Simulation summary

amorphous InGaZnO4 (a-InGaZnO4), Ga atom (neighbours O at 1.81, 1.84, 1.84 and 1.91 Å; nearest metal In at 2.93 Å; 2.99 Å from the defect) at interstitial H (charge 0; as H on metal; nearest metals Zn at 1.8 Å, Zn at 2.7 Å, Ga at 3.0 Å, Ga at 3.3 Å and Ga at 3.3 Å)
functional: HSE06 on r²SCAN geometries
remark: a learned potential made the glass; this method's Ga and In couplings were 30 to 70% too small in two measured radicals; the isotropic part lacks core polarization; this form is never the stable one in HSE06
isotropic hyperfine parameter for ⁶⁹Ga: -15.2 MHz
smallest-magnitude principal value of the ⁶⁹Ga hyperfine tensor: -14.8 MHz
⁶⁹Ga hyperfine coupling A_yy (intermediate-magnitude principal value): -15.3 MHz
principal ⁶⁹Ga HFCC (largest in magnitude): -15.6 MHz

amorphous SiO2 with 4.1 OH per 100 Å² of surface, reaction O-[C4H12NSi]* + HfCp(OMe)3 → O-Hf(C5H5)(OMe)2* + [C4H12NSi]OMe (HfCp(OMe)3 = (cyclopentadienyl)trimethoxohafnium) at a full inhibitor layer of bis(dimethylamino)dimethylsilane (bound by SiMe2(NMe2)2 + H* → SiC4H12N* + C2H7N; 2.1 per nm²), less one molecule per cell,, surface cell area 1.45 nm²
functional: ωB97M-V//r²SCAN+rVV10
remark: not checked against measurements; from a constrained structure, not a true saddle; one patch of a glass that a learned potential made; the reference layer relaxed to a lower form; the slab has a lower form
energy of the transition state with respect to the separated reactants: 0.38 eV
activation barrier relative to the adsorbed state: 1.35 eV

single Ru adatom on a (1×1) Pd bilayer on Ru(0001)
functional: r²SCAN+rVV10
remark: the added element's arrangement is assumed
adatom–Pd bond length (shortest) at the most stable site: 2.46 Å
height h at the preferred adsorption site, above the top atom of the clean surface: 1.86 Å
Bader partial charge at the energetically preferred site: 0.44 e
abs(m_s) of the adatom from Hirshfeld partitioning, lowest-energy adsorption site: 3.13 μ_B
energy in the hcp hollow less that in the fcc hollow: -0.004 eV

monoclinic HfO2 (P21/c), interstitial Ag, net spin 0 μB at charge +1 and 1 μB at charge 0
functional: HSE06
remark: one charge is never the lowest (negative U); such energies were too low in their lab check
optical ionization energy (vertical) for electron detrapping from charge 0: 1.82 eV